DFT results

According to r2SCAN+D4, LuCl3 (No. 194) has a DOS effective mass of electrons m_de of 0.97 mₑ, a minimum energy separation to the next conduction band for states near the CBM of 0.36 eV, an effective electron mass m_n* in the direction of lowest mass of 0.40 mₑ, a m*_e along the heaviest axis of 1.62 mₑ, a splitting between the lowest and next conduction bands at the conduction band minimum of 0.50 eV and a DOS effective mass m_d* for holes of 3.46 mₑ.